DFT results

Calculations on the reaction O-Mg(C5H5)* + H2 → O-MgH* + CpH (co-reactant's ligand exchange; following O-H* + MgCp2 → O-Mg(C5H5)* + CpH; the grafted Mg is bonded to one O and one OH of the surface) on hydroxylated α-cristobalite SiO2(101) (single silanols, 4.9 OH/nm²) (1.63 nm² surface cell) with transition-state theory on HSE06-D3(BJ)//r2SCAN+rVV10 (remark: r2SCAN+rVV10 missed its lab check on barriers; the products lie above the transition state) yield a log10 of the number of barrier crossings per second per free site from the gas at 1 Torr and 100 °C of -11.0, a log10 of the number of barrier crossings per second per free site from the gas at 1 Torr and 200 °C of -7.9, a log10 of the number of barrier crossings per second per free site from the gas at 1 Torr and 300 °C of -5.9 and a log10 of the number of barrier crossings per second per free site from the gas at 1 Torr and 400 °C of -4.5.
With transition-state theory on rev-vdW-DF2//r2SCAN+rVV10, we obtain for the ligand transfer F* + WCl6 → Cl* + WFCl5, which hands Cl to a top Zn atom (originally bonded to 4 F and 1 O) on fluorinated wurtzite ZnO(10-10) with 11.9 F/nm² (surface unit cell of 1.34 nm²) (remark: r2SCAN+rVV10 missed its lab check on barriers; the surface is metastable, as it has a lower form) a common logarithm of the reaction frequency per free site in s⁻¹ at 150 °C, gas supplied at 1 Torr of -2.4, a common logarithm of the reaction frequency per free site in s⁻¹ at 250 °C, gas supplied at 1 Torr of -1.8, a common logarithm of the reaction frequency per free site in s⁻¹ at 350 °C, gas supplied at 1 Torr of -1.4, a base-10 logarithm of the forward rate constant in s⁻¹ at 150 °C, with the adsorbed state as the initial state of 5.1, a base-10 logarithm of the forward rate constant in s⁻¹ at 250 °C, with the adsorbed state as the initial state of 6.5 and a base-10 logarithm of the forward rate constant in s⁻¹ at 350 °C, with the adsorbed state as the initial state of 7.4.
Calculations on the reaction SiH4(g) → SiH3* + H* (dissociative adsorption) at two atoms of one trimer (bare As and bare As) on bare GaAs(111)B surface in its (2×2) phase (surface cell area 1.66 nm²) with transition-state theory on ωB97M-V//r2SCAN+rVV10 (remark: r2SCAN+rVV10 missed its lab check on barriers; a lower path may exist) yield a log10 of the number of barrier crossings per second per free site from the gas at 1 Torr, 400 °C of -12.2, a log10 of the number of barrier crossings per second per free site from the gas at 1 Torr, 550 °C of -9.3, a log10 of the number of barrier crossings per second per free site from the gas at 1 Torr, 700 °C of -7.3, a base-10 logarithm of the rate constant (s⁻¹) at 400 °C, with the adsorbed state as the initial state of -5.6, a base-10 logarithm of the rate constant (s⁻¹) at 550 °C, with the adsorbed state as the initial state of -2.5 and a base-10 logarithm of the rate constant (s⁻¹) at 700 °C, with the adsorbed state as the initial state of -0.3.
Calculations on the reaction O-GaEt2* + N2O → O-GaEt(OEt)* + N2 (oxidant's insertion; following O-H* + GaEt3 → O-GaEt2* + C2H6; the grafted Ga is bonded to one O and one OH of the surface) on hydroxylated β-Ga2O3(010) surface (5.8 terminal OH nm⁻², 5.8 bridging OH nm⁻²) (surface cell area 1.37 nm²) with transition-state theory on rev-vdW-DF2//r2SCAN+rVV10 (remark: not checked against measurements) yield a log10 of the number of barrier crossings per second per free site from the gas at 1 Torr, 100 °C of -17.9, a log10 of the number of barrier crossings per second per free site from the gas at 1 Torr, 200 °C of -13.4, a log10 of the number of barrier crossings per second per free site from the gas at 1 Torr, 300 °C of -10.5, a log10 of the number of barrier crossings per second per free site from the gas at 1 Torr, 400 °C of -8.4, a base-10 logarithm of the rate constant (s⁻¹) at 100 °C, with the adsorbed state as the initial state of -11.5 and a base-10 logarithm of the rate constant (s⁻¹) at 200 °C, with the adsorbed state as the initial state of -6.3.
With transition-state theory on r2SCAN+rVV10, we obtain for the reaction AlMe3 → AlMe2* + Me* (dissociative adsorption) on clean aluminum (111) surface (surface cell area 1.10 nm²) (remark: this method missed its lab check on barriers) a log10 of the number of barrier crossings per second per free site from the gas at 1 Torr, 200 °C of 4.1, a log10 of the number of barrier crossings per second per free site from the gas at 1 Torr, 300 °C of 3.5, a log10 of the number of barrier crossings per second per free site from the gas at 1 Torr, 400 °C of 3.0, a base-10 logarithm of the rate constant (s⁻¹) at 100 °C, with the adsorbed state as the initial state of 9.2, a base-10 logarithm of the rate constant (s⁻¹) at 200 °C, with the adsorbed state as the initial state of 10.0 and a base-10 logarithm of the rate constant (s⁻¹) at 300 °C, with the adsorbed state as the initial state of 10.4.
With transition-state theory on RPBE//r2SCAN+rVV10, we obtain for the reaction H2(g) + C2H5* → H* + C2H6(g) (exchange with a surface group; the molecule's H atom bonds to the surface group's C atom, and the rest of the molecule stays on the surface) at a surface Ga atom on otherwise adsorbate-free GaN(10-10) surface (neighbouring N site occupied by H, cell area 1.32 nm²) (remark: not checked against measurements) a log10 of the number of barrier crossings per second per free site from the gas at 1 Torr, 700 °C of -3.1, a log10 of the number of barrier crossings per second per free site from the gas at 1 Torr, 900 °C of -2.0 and a log10 of the number of barrier crossings per second per free site from the gas at 1 Torr, 1100 °C of -1.1.
Calculations on the etch step (*GeH)(*Si)2Si(OH) + H2O(g) → (*GeH)(*Si)Si(OH)2 + *SiH (H2O breaking the Si-Si back bond) on OH/H-terminated Si0.5Ge0.5(100) (OH on dimer Si, H on dimer Ge, on alternate sides of the row) (r(Si–O) 1.66 Å, r(Si–Si) 2.35 and 2.37 Å, r(Si–Ge) 2.47 Å in the initial state, 1.22 nm² cell) with transition-state theory on ωB97M-V//r2SCAN+rVV10 (remark: r2SCAN+rVV10 missed its lab check on barriers; one random arrangement of the alloy) yield a common logarithm of the reaction frequency per free site in s⁻¹ at 25 °C, gas supplied at 1 Torr of -16.8, a common logarithm of the reaction frequency per free site in s⁻¹ at 250 °C, gas supplied at 1 Torr of -8.9, a common logarithm of the reaction frequency per free site in s⁻¹ at 600 °C, gas supplied at 1 Torr of -4.6, a base-10 logarithm of the forward rate constant in s⁻¹ at 25 °C, with the adsorbed state as the initial state of -16.0, a base-10 logarithm of the forward rate constant in s⁻¹ at 250 °C, with the adsorbed state as the initial state of -4.1 and a base-10 logarithm of the forward rate constant in s⁻¹ at 600 °C, with the adsorbed state as the initial state of 2.2.
With transition-state theory on r2SCAN+rVV10, we obtain for the etch step (*N)2(*NH)SiH + HCl(g) → (*N)2(*NH)SiCl + H2(g) (HCl replacing H) on β-Si3N4(0001) with surface group densities of 6.0 nm⁻² for NH2 and 6.0 nm⁻² for NH (1.50 nm² supercell) (remark: this method missed its lab check on barriers; a higher saddle may lie on the way) a decadic logarithm of the barrier-crossing frequency per vacant site in s⁻¹ from the gas at 1 Torr and 250 °C of -5.2 and a decadic logarithm of the barrier-crossing frequency per vacant site in s⁻¹ from the gas at 1 Torr and 600 °C of -1.8.
With transition-state theory on rev-vdW-DF2//r2SCAN+rVV10, we obtain for the reaction H(g) + SiH2Cl* → SiH2* + HCl(g) (abstraction by a radical) at a surface C atom at a step's edge on stepped 4H-SiC(0001) surface with bilayer steps, H-terminated except at the reaction site (neighbouring C site occupied by H, cell area 2.62 nm²) (remark: r2SCAN+rVV10 missed its lab check on barriers) a log10 of the number of barrier crossings per second per free site from the gas at 1 Torr, 1100 °C of 4.8, a log10 of the number of barrier crossings per second per free site from the gas at 1 Torr, 1350 °C of 4.9 and a log10 of the number of barrier crossings per second per free site from the gas at 1 Torr, 1600 °C of 5.1.
With transition-state theory on HSE06-D3(BJ)//r2SCAN+rVV10 with a ωB97M-V cluster correction, we obtain for the etch step (*Si)GeH2(OH) + H(g) → *Si• + GeH3(OH)(g) (H• breaking the last Ge-Si back bond, from the Ge side) on Si(111) with a single hydrogen atom chemisorbed on each first-layer silicon atom (1.15 nm² supercell) (remark: r2SCAN+rVV10 missed its lab check on barriers; a lower path may exist; for an etchant aimed at that atom, though a free one may go elsewhere; semilocal DFT tends to lower or remove radicals' barriers) a decadic logarithm of the barrier-crossing frequency per vacant site in s⁻¹ from the gas at 1 Torr and 25 °C of 0.5, a decadic logarithm of the barrier-crossing frequency per vacant site in s⁻¹ from the gas at 1 Torr and 250 °C of 2.6 and a decadic logarithm of the barrier-crossing frequency per vacant site in s⁻¹ from the gas at 1 Torr and 600 °C of 3.7.
Calculations on the reaction H2O(g) → OH* + H* (dissociative adsorption; OH goes to the In atom and H to the P atom) at two bonded surface atoms (bare In and bare P) on pristine InP(110) (1.47 nm² surface cell) with transition-state theory on RPBE//r2SCAN+rVV10 (remark: r2SCAN+rVV10 missed its lab check on barriers) yield a log10 of the number of barrier crossings per second per free site from the gas at 1 Torr and 400 °C of -4.1, a log10 of the number of barrier crossings per second per free site from the gas at 1 Torr and 550 °C of -2.9, a log10 of the number of barrier crossings per second per free site from the gas at 1 Torr and 700 °C of -2.0, a log_10 k(400 °C) for barrier crossing by the adsorbed reactant (k in s⁻¹) of 3.0, a log_10 k(550 °C) for barrier crossing by the adsorbed reactant (k in s⁻¹) of 4.8 and a log_10 k(700 °C) for barrier crossing by the adsorbed reactant (k in s⁻¹) of 6.0.
With transition-state theory on rev-vdW-DF2//r2SCAN+rVV10, we obtain for the etch step (*N)(*O)2SiF + HF(g) → (*N)(*O)SiF2 + *OH (HF breaking the Si-O back bond, with a neighbouring group of the surface as the proton's relay) on NH2/OH/NH-terminated a-Si2N2O (1.7, 3.4 and 3.4 groups/nm², respectively) (Si with F at 1.59 Å, O at 1.62 and 1.62 Å and N at 1.70 Å in the initial state, 1.62 Å bond ruptured, 1.18 nm² per cell) (remark: r2SCAN+rVV10 missed its lab check on barriers; its edge-sharing tetrahedra may be unusually reactive; one patch of a glass that a learned potential made; one site of one small amorphous model; the saddle may be that of another motion; the surface is metastable, as it has a lower form) a decadic logarithm of the barrier-crossing frequency per vacant site in s⁻¹ from the gas at 1 Torr and 250 °C of -7.4, a decadic logarithm of the barrier-crossing frequency per vacant site in s⁻¹ from the gas at 1 Torr and 600 °C of -3.3, a log10 of the forward rate constant (s⁻¹) at 25 °C, starting from the adsorbed reactant of -17.7, a log10 of the forward rate constant (s⁻¹) at 250 °C, starting from the adsorbed reactant of -4.5 and a log10 of the forward rate constant (s⁻¹) at 600 °C, starting from the adsorbed reactant of 2.6.